Simulation summary

The reaction [C6H6N]* + MoF6 → F* + [C6H6N]MoF5* at a full inhibitor layer of aniline (bound by aniline → C6H6N* + ½ H2; 2.7 per nm²) on bare W(110) (1.48 nm² cell, gas at 10 Pa) was studied in transition-state theory on r2SCAN+rVV10 (remark: not checked against measurements; an unconfirmed saddle; the product can fall back, so it assumes a further step that takes 1 s; with estimated vibrations), where its log10 of the net rate per site in s⁻¹, ignoring competing reactions (250 °C) equals -4.1, its log10 of the net rate per site in s⁻¹, ignoring competing reactions (400 °C) equals -3.2 and its log10 of the net rate per site in s⁻¹, ignoring competing reactions (550 °C) equals -2.6.
The reaction [C2H5S2]* + Ru(tmm)(CO)3 → [C2H5S2]Ru(tmm)(CO)2* + CO (Ru(tmm)(CO)3 = tricarbonyl(trimethylenemethane)ruthenium) at a full inhibitor layer of 1,2-ethanedithiol (bound by ethanedithiol → C2H5S2* + ½ H2; 3.2 per nm²) on clean Ru(0001) (A = 1.57 nm², P = 10 Pa) was studied in transition-state theory on optB88-vdW//r2SCAN+rVV10 (remark: not checked against measurements; a spectator ligand has slipped on or left its metal; from a constrained structure, not a true saddle; the top may be a constrained point on the way into the layer; with estimated vibrations), where its log10 of the net rate per site in s⁻¹, ignoring competing reactions (150 °C) equals -9.1, its log10 of the net rate per site in s⁻¹, ignoring competing reactions (250 °C) equals -7.7 and its log10 of the net rate per site in s⁻¹, ignoring competing reactions (350 °C) equals -6.7.
The reaction Hf(NMe2)4 → C8H23HfN4* + H* (by C-H scission; Hf(NMe2)4 = tetrakis(dimethylamido)hafnium) at a full inhibitor layer of butanethiol (bound by BuSH → C4H9S* + H*; 5.1 per nm²) on bare TiSi2(001) in the C54 phase (A = 1.57 nm², P = 10 Pa) was studied in transition-state theory on optB88-vdW//r2SCAN+rVV10 (remark: not checked against measurements; a higher saddle may lie on the way; a product has no bond to the surface, and might desorb; an unconfirmed saddle; assumes that the H is carried off; the slab has a lower form; with estimated vibrations), where its log10 of the net rate per site in s⁻¹, ignoring competing reactions (150 °C) equals -36.3, its log10 of the net rate per site in s⁻¹, ignoring competing reactions (250 °C) equals -30.8 and its log10 of the net rate per site in s⁻¹, ignoring competing reactions (350 °C) equals -27.0.
The reaction Ru(acac)2(CO)2 → RuC12H14O6* (in which the surface's Si-Si bond parts; Ru(acac)2(CO)2 = bis(acetylacetonato)dicarbonylruthenium) on H-terminated Si(100)-(2×1), one H per surface dimer atom (A = 2.36 nm², P = 10 Pa) was studied in transition-state theory on ωB97M-V//r2SCAN+rVV10 (remark: r2SCAN+rVV10 missed its lab check on sticking probabilities; with estimated vibrations), where its log10 of the net rate per site in s⁻¹, ignoring competing reactions (150 °C) equals -26.2, its log10 of the net rate per site in s⁻¹, ignoring competing reactions (250 °C) equals -21.6, its log10 of the net rate per site in s⁻¹, ignoring competing reactions (350 °C) equals -18.4 and its log10 of the net rate per site in s⁻¹, ignoring competing reactions (450 °C) equals -16.1.
The reaction [C2H5O]* + Hf(NMe2)4 → NMe2* + [C2H5O]Hf(NMe2)3 (Hf(NMe2)4 = tetrakis(dimethylamido)hafnium) at a full inhibitor layer of ethanol (bound by EtOH → C2H5O* + ½ H2; 7.8 per nm²), less one molecule per cell, on bare TaN(100) (cubic, distorted) (A = 1.54 nm², P = 10 Pa) was studied in transition-state theory on r2SCAN+rVV10 (remark: not checked against measurements; a structure isn't fully relaxed; from a constrained structure, not a true saddle; its electronic state is in doubt; the final products' energy is unknown; the ideal slab's distortion is peculiar to this cell; with estimated vibrations), where its log10 of the net rate per site in s⁻¹, ignoring competing reactions (150 °C) equals -57.9, its log10 of the net rate per site in s⁻¹, ignoring competing reactions (250 °C) equals -48.5 and its log10 of the net rate per site in s⁻¹, ignoring competing reactions (350 °C) equals -42.1.
The reaction C8H11O3Si* + H2O → C8H12O3Si + OH* at a full inhibitor layer of trimethoxy(phenyl)silane (bound by SiPh(OMe)3 + H* → SiC8H11O2* + CH4O; 2.5 per nm²) on amorphous HfO2 surface with an OH density of 6.7 nm⁻² (A = 1.19 nm², P = 10 Pa) was studied in transition-state theory on ωB97M-V//r2SCAN+rVV10 (remark: r2SCAN+rVV10 missed its lab check on layers' densities and losses; a higher saddle may lie on the way; an unconfirmed saddle; one patch of a glass that a learned potential made; the loss may only thin the layer; with estimated vibrations), where its log10 of the net rate per site in s⁻¹, ignoring competing reactions (150 °C) equals -4.9, its log10 of the net rate per site in s⁻¹, ignoring competing reactions (250 °C) equals -3.7, its log10 of the net rate per site in s⁻¹, ignoring competing reactions (350 °C) equals -2.9 and its log10 of the net rate per site in s⁻¹, ignoring competing reactions (450 °C) equals -2.4.
Within transition-state theory on rev-vdW-DF2//r2SCAN+rVV10, the reaction C8H10N* + H2 → PhNMe2 + H* at a full inhibitor layer of N,N-dimethylaniline (bound by PhNMe2 → C8H10N* + ½ H2; 2.2 per nm²) on clean TiN(100) surface (A = 1.78 nm², P = 10 Pa) (remark: r2SCAN+rVV10 missed its lab check on layers' densities and losses) is found to have a log10 of the net rate per site in s⁻¹, ignoring competing reactions (150 °C) of -5.7, a log10 of the net rate per site in s⁻¹, ignoring competing reactions (250 °C) of -4.1, a log10 of the net rate per site in s⁻¹, ignoring competing reactions (350 °C) of -3.1 and a log10 of the net rate per site in s⁻¹, ignoring competing reactions (450 °C) of -2.3.
The reaction HfCl4 → HfCl3* + Cl* at a full inhibitor layer of butanethiol (bound by BuSH → C4H9S* + ½ H2; 5.9 per nm²) on bare Cu(100) (1.01 nm² cell, gas at 10 Pa) was studied in transition-state theory on optB88-vdW//r2SCAN+rVV10 (remark: not checked against measurements; an inhibitor lifts off the surface, over an unknown barrier; includes a rearrangement of the surface; the inhibitors move aside, over an unknown barrier; the product can fall back, so it assumes a further step that takes 1 s; with estimated vibrations), where its log10 of the net rate per site in s⁻¹, ignoring competing reactions (150 °C) equals -23.4, its log10 of the net rate per site in s⁻¹, ignoring competing reactions (250 °C) equals -21.2 and its log10 of the net rate per site in s⁻¹, ignoring competing reactions (350 °C) equals -19.7.
Within transition-state theory on rev-vdW-DF2//r2SCAN+rVV10, the reaction Ru(EtCp)* + H2 → RuH* + EtCpH on amorphous Ta2O5 with 4.7 OH per nm² after the reaction O-H* + Ru(EtCp)(NC4H4) → O-Ru(EtCp)* + pyrrole (A = 1.27 nm², P = 10 Pa) (remark: not checked against measurements; a lower path may exist; one patch of a glass that a learned potential made; the product can fall back, so it assumes a further step that takes 1 s; the slab has a lower form) is found to have a log10 of the net rate per site in s⁻¹, ignoring competing reactions (150 °C) of -11.8, a log10 of the net rate per site in s⁻¹, ignoring competing reactions (250 °C) of -11.1, a log10 of the net rate per site in s⁻¹, ignoring competing reactions (350 °C) of -8.2 and a log10 of the net rate per site in s⁻¹, ignoring competing reactions (450 °C) of -6.0.
The reaction HfCp2Me2 → C12H15Hf* + H* (by C-H scission; HfCp2Me2 = bis(cyclopentadienyl)dimethylhafnium) on bare Mo(110) (1.12 nm² cell, gas at 10 Pa) was studied in transition-state theory on r2SCAN+rVV10 (remark: this method missed its lab check on sticking probabilities; a lower path may exist; other bonds change too; the adsorbed molecule has a nearly broken bond; the saddle may be that of another motion; with estimated vibrations), where its log10 of the net rate per site in s⁻¹, ignoring competing reactions (150 °C) equals -0.9, its log10 of the net rate per site in s⁻¹, ignoring competing reactions (250 °C) equals 1.6, its log10 of the net rate per site in s⁻¹, ignoring competing reactions (350 °C) equals 3.2 and its log10 of the net rate per site in s⁻¹, ignoring competing reactions (450 °C) equals 3.9.
Within transition-state theory on ωB97M-V//r2SCAN+rVV10, the reaction O-H* + Mo(MeCp)(CO)2(NO) → O-Mo(CO)2(NO)* + MeCpH (Mo(MeCp)(CO)2(NO) = dicarbonyl(methylcyclopentadienyl)(nitrosyl)molybdenum) at a full inhibitor layer of bis(dimethylamino)dimethylsilane (bound by SiMe2(NMe2)2 + H* → SiC4H12N* + C2H7N; 2.1 per nm²), less one molecule per cell, on amorphous SiO2 surface with an OH density of 4.1 nm⁻² (A = 1.45 nm², P = 10 Pa) (remark: not checked against measurements; a higher saddle may lie on the way; an unconfirmed saddle; one patch of a glass that a learned potential made; the reference layer relaxed to a lower form; the slab has a lower form; with estimated vibrations) is found to have a log10 of the net rate per site in s⁻¹, ignoring competing reactions (150 °C) of -14.9, a log10 of the net rate per site in s⁻¹, ignoring competing reactions (250 °C) of -12.5 and a log10 of the net rate per site in s⁻¹, ignoring competing reactions (350 °C) of -10.8.
Within transition-state theory on r2SCAN+rVV10, the reaction O-[C3H9Si]* + Ru(EtCp)2 → O-Ru(EtCp)* + [C3H9Si]EtCp (Ru(EtCp)2 = bis(ethylcyclopentadienyl)ruthenium) at a full inhibitor layer of (dimethylamino)trimethylsilane (bound by SiMe3(NMe2) + H* → SiC3H9* + C2H7N; 3.3 per nm²) on Si0.5Ge0.5(100), with OH on each dimer's Si and H on its Ge, on alternate sides of the row (1.22 nm² cell, gas at 10 Pa) (remark: not checked against measurements; from a constrained structure, not a true saddle; one random arrangement of the alloy; the final products' energy is unknown; with estimated vibrations) is found to have a log10 of the net rate per site in s⁻¹, ignoring competing reactions (150 °C) of -75.5, a log10 of the net rate per site in s⁻¹, ignoring competing reactions (250 °C) of -61.2 and a log10 of the net rate per site in s⁻¹, ignoring competing reactions (350 °C) of -51.5.
Within transition-state theory on HSE06-D3(BJ)//r2SCAN+rVV10, the reaction C6H11O* + H2O → C6H12O + OH* at a full inhibitor layer of 3-hexyne (bound by hexyne + H* → C6H11*; 2.7 per nm²) on amorphous WO3, OH coverage 4.1 nm⁻² (native WOx model) (A = 1.46 nm², P = 10 Pa) (remark: r2SCAN+rVV10 missed its lab check on layers' densities and losses; one patch of a glass that a learned potential made; the loss may only thin the layer) is found to have a log10 of the net rate per site in s⁻¹, ignoring competing reactions (150 °C) of -15.1, a log10 of the net rate per site in s⁻¹, ignoring competing reactions (250 °C) of -12.2, a log10 of the net rate per site in s⁻¹, ignoring competing reactions (350 °C) of -10.2 and a log10 of the net rate per site in s⁻¹, ignoring competing reactions (450 °C) of -8.7.
Within transition-state theory on ωB97M-V//r2SCAN+rVV10, the reaction [C6H7N]* + HfCl4 → [C6H7N]·HfCl4 at a full inhibitor layer of aniline (bound by aniline → aniline*; 0.9 per nm²) on F-terminated amorphous Al2O3 (7.2 F nm⁻²) (A = 1.11 nm², P = 10 Pa) (remark: not checked against measurements; no saddle was found; one patch of a glass that a learned potential made; the products lie above the transition state; the slab has a lower form; with estimated vibrations) is found to have a log10 of the net rate per site in s⁻¹, ignoring competing reactions (150 °C) of -11.8, a log10 of the net rate per site in s⁻¹, ignoring competing reactions (250 °C) of -5.9 and a log10 of the net rate per site in s⁻¹, ignoring competing reactions (350 °C) of -3.7.
Within transition-state theory on r2SCAN+rVV10, the reaction [C6H6N]* + Ru(EtCp)2 → EtCp* + [C6H6N]Ru(EtCp) (Ru(EtCp)2 = bis(ethylcyclopentadienyl)ruthenium) at a full inhibitor layer of aniline (bound by aniline + OH* → C6H6N* + H2O; 4.9 per nm²) on hydroxylated (0001) surface of wurtzite ZnO with 5.6 bridging OH groups per nm² (A = 1.44 nm², P = 10 Pa) (remark: not checked against measurements; a surface atom is drawn up, over an unknown barrier; from a constrained structure, not a true saddle; the final products' energy is unknown; the polar slab has an unscreened field; with estimated vibrations) is found to have a log10 of the net rate per site in s⁻¹, ignoring competing reactions (150 °C) of -62.0, a log10 of the net rate per site in s⁻¹, ignoring competing reactions (250 °C) of -50.3 and a log10 of the net rate per site in s⁻¹, ignoring competing reactions (350 °C) of -42.3.
Within transition-state theory on HSE06-D3(BJ)//r2SCAN+rVV10, the reaction Ru(CO)3(tmm·H)* + H2 → Ru(CO)2(tmm·H)(H2)* + CO on amorphous MoO3 with 4.1 OH per nm² (a model of molybdenum's native oxide), carrying the product of O-H* + Ru(tmm)(CO)3 → O-Ru(CO)3(tmm·H)* (A = 1.46 nm², P = 10 Pa) (remark: not checked against measurements; one patch of a glass that a learned potential made; the ligand could probably leave far faster unaided; with estimated vibrations) is found to have a log10 of the net rate per site in s⁻¹, ignoring competing reactions (150 °C) of -9.9, a log10 of the net rate per site in s⁻¹, ignoring competing reactions (250 °C) of -6.9, a log10 of the net rate per site in s⁻¹, ignoring competing reactions (350 °C) of -4.8 and a log10 of the net rate per site in s⁻¹, ignoring competing reactions (450 °C) of -3.3.
The reaction Ru(tmm)(CO)3 → Ru(tmm)(CO)2* + CO (Ru(tmm)(CO)3 = tricarbonyl(trimethylenemethane)ruthenium) at a full inhibitor layer of pyridine (bound by pyridine → pyridine*; 1.9 per nm²) on disordered RuO2 layer on Ru(0001), with 3.8 OH per nm² (a model of ruthenium's native oxide) (A = 1.57 nm², P = 10 Pa) was studied in transition-state theory on rev-vdW-DF2//r2SCAN+rVV10 (remark: not checked against measurements; from a constrained structure, not a true saddle; its electronic state is in doubt; one patch of a glass that a learned potential made; the reference layer relaxed to a lower form; the true top may be higher; with estimated vibrations), where its log10 of the net rate per site in s⁻¹, ignoring competing reactions (150 °C) equals -10.8, its log10 of the net rate per site in s⁻¹, ignoring competing reactions (250 °C) equals -8.9 and its log10 of the net rate per site in s⁻¹, ignoring competing reactions (350 °C) equals -7.6.
The reaction [C8H17O3P]H* + MoO2Cl2 → [C8H17O3P]MoO2Cl* + HCl at a full inhibitor layer of octylphosphonic acid (bound by OctPO3H2 + NH2* → PC8H18O3* + NH3; 4.3 per nm²), less one molecule per cell, on a-Si3N4 with 4.3 NH2/nm² and 4.3 NH/nm² (A = 1.16 nm², P = 10 Pa) was studied in transition-state theory on r2SCAN+rVV10 (remark: not checked against measurements; a chelated product may be lower; an unconfirmed saddle; its edge-sharing tetrahedra may be unusually reactive; one patch of a glass that a learned potential made; the reference layer relaxed to a lower form; the separated products may be too high; the slab has a lower form; with estimated vibrations), where its log10 of the net rate per site in s⁻¹, ignoring competing reactions (250 °C) equals -0.7, its log10 of the net rate per site in s⁻¹, ignoring competing reactions (400 °C) equals -0.7 and its log10 of the net rate per site in s⁻¹, ignoring competing reactions (550 °C) equals -0.7.
The reaction Ru(chd)(CO)3 → Ru(CO)3* + chd* (Ru(chd)(CO)3 = tricarbonyl(1,3-cyclohexadiene)ruthenium) on clean Co(0001) (A = 0.84 nm², P = 10 Pa) was studied in transition-state theory on r2SCAN+rVV10 (remark: this method missed its lab check on sticking probabilities; crowded by its periodic images; from a constrained structure, not a true saddle; the product can fall back, so it assumes a further step that takes 1 s; with estimated vibrations), where its log10 of the net rate per site in s⁻¹, ignoring competing reactions (150 °C) equals 1.9, its log10 of the net rate per site in s⁻¹, ignoring competing reactions (250 °C) equals 2.6, its log10 of the net rate per site in s⁻¹, ignoring competing reactions (350 °C) equals 2.5 and its log10 of the net rate per site in s⁻¹, ignoring competing reactions (450 °C) equals 2.4.